When Al3PAs2 (Immm) is calculated with rVV10, the density of states within about 0.2 eV of the Fermi level is 0.407 states/eV per atom.
When tetragonal Ba2Au3In4Ga (P-4m2, no. 115) is calculated with GGA-PBEsol, the formation energy is -0.5 eV/atom.
We ran r²SCAN on ScAsTe (P4/nmm) and found that its lattice constant a is 3.910 Å, its lattice constant c is 8.778 Å, its density is 6.126 g/cm³ and its mean distance to the nearest neighbour is 2.884 Å.
We ran PET-OMAD-S (machine-learned potential) on tetragonal Sc4BAs2 (I4/mmm, no. 139) (remark: without LO-TO splitting) and found that its highest zone-center phonon is 644 cm-1.
We ran GGA-PBEsol on monoclinic ZrTiPd2Si4 (Pm, no. 6) (under biaxial strain of -1.5% in the (001) plane) and found that its density of states within about 0.2 eV of the Fermi level is 0.434 states/eV per atom, its energy relative to the unstrained cell is 4.031 meV/atom and its mean in-plane stress, positive in tension is -2.790 GPa.
We ran HSE on Ba2CoZnO2S2 (P3m1) and found that its magnetic moment is 0.4 μB/atom.
When rhombohedral FeMn (R-3m, no. 166) is calculated with revTPSS (remark: not the ground state; doubtful), the theoretical band gap is 0.0 eV.
We ran revTPSS on trigonal LaTiO3 (lanthanum titanium trioxide) (P3m1, no. 156) (in the LaScO3 lattice) and found that its magnetic moment is 0.2 μB/atom. When unstrained LaTiO3 (phase not stated) is measured, the saturation moment per atom is 0.0014 μB (polycrystal, 4.2 K, weak ferromagnet, approximate value).
When trigonal ZrV2Se4Te2 (P3m1, no. 156) (ferromagnetic order) is calculated with rev-vdW-DF2, the volume is 23 Å³/atom.
When Na4K2I5Cl (C2/m) is calculated with SevenNet-l3i5 (machine-learned potential), the formation energy is -1.5 eV/atom.
We ran GGA-PBEsol on Ruddlesden–Popper Sr3V2O7 (at 1.5 gigapascals) (remark: doubtful) and found that its volume is 12 Å³/atom.
When monoclinic Cu4Ag2PdIn3Sn2 (Pm, no. 6) (+3% uniaxial deformation along [001]) is calculated with PET-MAD-S 1.6 (machine-learned potential), the energy relative to the unstrained cell is 3.312 meV/atom and the uniaxial stress, positive in tension is 1.886 GPa.
We ran SevenNet-0 (machine-learned potential) on monoclinic YMn3Zn9 (C2/m, no. 12) (remark: not the ground state) and found that its bulk modulus is 64 GPa.
We ran GGA-PBEsol on rhombohedral InGa2Al3As6 (R3, no. 146) and found that its volume is 24 Å³/atom.
When hexagonal CsTiI3 (P6_3/mmc, no. 194) is calculated with GGA-PBEsol, the lattice constant a is 8.196 Å, the lattice constant c is 6.290 Å, the density is 5.096 g/cm³ and the mean distance to the nearest neighbour is 3.056 Å.
When MoRu2Zn (Fm-3m) is calculated with HSE, the lowest optical phonon at the zone centre (negative if imaginary) is 144.3 cm⁻¹.